Computed values

the (0001) hexagonal HgFrSb surface (P6_3/mmc) was studied in r2SCAN+rVV10, where its surface energy equals 0.38 J/m².
orthorhombic PtCu2Si (Pmmn) (compare: mixture) was studied in BEEF-vdW, where its formation energy in BEEF-vdW equals -0.244 eV per atom, its spread of the formation energy over BEEF-vdW's ensemble equals 0.110 eV per atom, its spread of the energy above the mixture of its competing phases equals 59 meV per atom and its share of the ensemble in which it lies below the mixture of its competing phases equals 20 %.
Within DFT (PBEsol), orthorhombic AuCo2Ti5C5 (Pmma) is found to have a bulk modulus of 226 GPa.
Within r2SCAN meta-GGA, rhombohedral GaMn4 (R-3m) is found to have a computed band gap of 0.00 eV.
Within r2SCAN meta-GGA, tetragonal Fe4VSi2 (P4_2/mnm) is found to have a magnetic moment of 1.30 μB per atom.
Within r2SCAN meta-GGA, rhombohedral Pd2Ti4La (R-3m) is found to have a formation energy of -0.31 eV per atom.
Within r2SCAN meta-GGA, rhombohedral Ta3HfLaCa3O14 (R-3m) is found to have a density of 6.85 g/cm³, an energy above competing phases of -5 meV/atom and a cohesive energy of 7.11 eV/atom.
Within r2SCAN+rVV10, Rh3Zn9As7 (P1) (no spin) is found to have a density of 7.20 g/cm³, a cohesive energy of 3.07 eV/atom and a states at Fermi level of 0.193 per eV per atom.
Within r2SCAN meta-GGA, trigonal AuGe2O6B (P31m) is found to have a magnetic moment of 0.00 μB per atom.
Within r2SCAN meta-GGA, tetragonal Ga5InN4 (P-4m2) is found to have a magnetic moment of 0.00 μB per atom.
Within r2SCAN+rVV10, tetragonal Cu2SrO2 (I4_1/amd) is found to have a magnetic moment of 0.00 μB per atom.
orthorhombic HfFe2O5 (Cmcm) was studied in HSE06 hybrid DFT, where its computed least direct gap equals 3.80 eV.
monoclinic Sn4InBiK12O18 (Cm) was studied in r2SCAN+rVV10, where its computed band gap equals 1.80 eV.
Within r2SCAN meta-GGA, rhombohedral VN (vanadium mononitride) (R-3m) is found to have a density of 6.31 g/cm³, an energy above competing phases of 31 meV/atom, a cohesive energy of 6.05 eV/atom and a states at Fermi level of 0.18 per eV per atom. When VN (Fm-3m) is measured, the density is 6.13 g/cm³ (298 K) and the cohesive energy is 293 kcal/mol.
CoCO3F (P-1) was studied in r2SCAN+U+rVV10, where its volume equals 11.4 Å³ per atom.
Within evGW0, MgPdW2O8 (P42/mmc) is found to have a computed band gap of 5.20 eV.
Within r2SCAN+rVV10, tetragonal GaCuCs4Te4 (I-4) is found to have a magnetic moment of 0.00 μB per atom.
Within r2SCAN+U, Ti3RuO8 (Cm) is found to have a computed least direct gap of 0.19 eV.
TiN (F-43m) was studied in r2SCAN meta-GGA, where its density equals 4.29 g/cm³, its energy above competing phases equals 311 meV/atom, its cohesive energy equals 6.37 eV/atom and its states at Fermi level equals 0.39 per eV per atom. In experiments on TiN (Fm-3m), the density is 5.43 g/cm³ (theoretical density). In experiments on TiN (cubic, Fm-3m), the cohesive energy is 6.63 eV per atom (atomization energy from thermochemical data at 298 K).
Within r2SCAN+rVV10, monoclinic ScSb3Te6 (P2_1/m) is found to have a computed least direct gap of 0.76 eV.
Within HSE06 hybrid DFT, orthorhombic MnCoNaRbSe3 (P2_12_12_1) is found to have a magnetic moment of 0.00 μB per atom.
orthorhombic Mn2SiTe4 (Pccm) was studied in r2SCAN+rVV10, where its volume equals 31.3 Å³ per atom.
Within PBEsol+DMFT at 600 K with a fixed double counting, C15 Fe2Ti is found to have a magnetic ions' share of the states at the poorer edge of the gap by DMFT, taken as 0 if there is no gap or a wide band sets it of 0.00 %.
Within r2SCAN meta-GGA, rhombohedral Cu3NiCo (R-3m) is found to have a density of 9.24 g/cm³, an energy above competing phases of 28 meV/atom, a cohesive energy of 4.19 eV/atom and a states at Fermi level of 0.62 per eV per atom.
monoclinic Zn2Sb2S5 (C2/c) was studied in r2SCAN+rVV10, where its volume equals 22.3 Å³ per atom.
Al2TaO5 (P21/c) (no spin) was studied in r2SCAN meta-GGA, where its formation energy equals -2.97 eV per atom.
monoclinic WZn2O5 (C2/m) (without spin polarization) was studied in r2SCAN meta-GGA, where its density equals 5.89 g/cm³ and its cohesive energy equals 5.08 eV/atom.
Within r2SCAN meta-GGA, VCr2P3 (P63/mcm) is found to have a density of 4.72 g/cm³, an energy above competing phases of 33 meV/atom, a cohesive energy of 4.29 eV/atom and a states at Fermi level of 0.45 per eV per atom.
cubic Bi2Sn5Ag3 (I-43m) was studied in r2SCAN+rVV10, where its volume equals 25.8 Å³ per atom.
Within r2SCAN+rVV10, Zr2AlSb2 (P1) is found to have a density of 6.94 g/cm³, an energy above competing phases of 38 meV/atom, a cohesive energy of 4.95 eV/atom and a states at Fermi level of 0.40 per eV per atom.
tetragonal MnYSi (P4/nmm) was studied in r2SCAN meta-GGA, where its largest atomic moment equals 3.59 μB, its magnetisation equals 0.00 T, its size of the spin polarisation at Fermi level equals 0.00 % and its lead of parallel spins over the best other order equals -164 meV per magnetic atom.
trigonal V3Ga2S6 (P-3) (without spin polarization) was studied in r2SCAN+rVV10, where its density equals 4.46 g/cm³, its cohesive energy equals 4.30 eV/atom and its states at Fermi level equals 0.811 per eV per atom.